Computed values

GaAlIn2SbAs3 (Pmm2) / r2SCANh / calculated band gap: 1.06 eV
Nb5Fe (P4/mmm, tetragonal), under biaxial strain of -0.8% in the (001) plane / PBEsol+SOC / net moment: 0.07 μB/atom
ZrAu2Zn (P4/mmm, tetragonal) / DFT-LDA (remark: doubtful: it includes the strain energy of another functional's geometry) / energy of formation: -0.46 eV/atom
Li2CdCl2Br2 (Cmmm), on the lattice of Li2MgCl2Br2 / r2SCAN meta-GGA / static permittivity: 13.9
AgCu2Sn4 (R-3m, rhombohedral) / HSE06 hybrid DFT (remark: doubtful) / density of states within about 0.2 eV of the Fermi level: 0.350 states/eV per atom
Ni5AlAs (P4/mmm, tetragonal) / HSE06 hybrid DFT / density of states within about 0.2 eV of the Fermi level: 0.107 states/eV per atom
BaZnCu2 (C2/m, monoclinic) / r2SCAN+SOC (remark: doubtful) / density of states within about 0.4 eV of the Fermi level: 0.505 states/eV per atom
K2MgZrS4 (P2/m, monoclinic) / PET-MAD-S 1.6 (machine-learned potential) / lowest optical phonon at the zone centre (negative if imaginary): 88.89 cm⁻¹
KBr2 (C2/m, monoclinic), under biaxial strain of +1.5% in the (100) plane / r2SCAN meta-GGA (remark: without LO-TO splitting) / top optical phonon: 200 cm-1
antimony pentoxide (Fdd2, orthorhombic), biaxially strained by +2% in the (001) plane, cell otherwise fixed / DFT (PBEsol) / lowest optical phonon at the zone centre (negative if imaginary): 84.67 cm⁻¹
L12 Pd3Sn, under biaxial strain of +1% in the (110) plane / MACE-MPA-0 (machine-learned potential) / energy relative to the unstrained cell: 2.479 meV/atom / mean in-plane stress, positive in tension: 2.369 GPa
Mo2W5 (R-3m, rhombohedral), fixed Ta2W5 cell / r2SCAN meta-GGA / density of states within about 0.2 eV of the Fermi level: 0.442 states/eV per atom
Ba4SeS2Te (Pmmm) / HSE06 hybrid DFT / energy of formation: -2.19 eV/atom
Al7NP3As3 (R3m, rhombohedral) / DFT (PBEsol) (remark: without LO-TO splitting) / top optical phonon: 688 cm-1
CdMgS2 (R3m, rhombohedral) / HSE06 hybrid DFT / lowest optical phonon at the zone centre (negative if imaginary): 39.02 cm⁻¹
Al4AsSb3 (P-4m2) / DFT-LDA / mean electron mass: 0.12 m_e
Cd4Bi (P-3m1) / BEEF-vdW / volume: 26.7 Å³/atom
K2SeSO5 (P1, triclinic) / HSE06 hybrid DFT / calculated band gap: 5.45 eV
lanthanum yttrium oxide (P-3m1, trigonal), superlattice, 2/2 stacking / HSE06 hybrid DFT / calculated band gap: 5.53 eV
LuScSe2BrCl (Pmm2, orthorhombic) / HSE06+D3 / calculated smallest direct gap: 2.730 eV
Ca2TiO4 (Pbam, orthorhombic) / r2SCAN meta-GGA / lowest optical phonon at the zone centre (negative if imaginary): -225.2 cm⁻¹ / mean electronic relative permittivity: 4.335 / long-wavelength refractive index (mean over directions): 2.082
YTa2Si2C (P4/mmm) / DFT (PBEsol) / elastic constant C33: 237.8 GPa / elastic constant C44: 65.85 GPa / Drude plasma energy (mean over directions): 3.289 eV / Drude plasma energy (in the basal plane): 3.600 eV / Drude plasma energy (along c): 2.555 eV / resistivity times mean free path, ρλ (mean over directions): 19.55 10⁻¹⁶ Ω m²
SrNiSi (P4/nmm, tetragonal) / r2SCAN meta-GGA / volume: 23.5 Å³/atom
Sc2HfO5 (C2/c, monoclinic) / PBE0+SOC / calculated band gap: 6.60 eV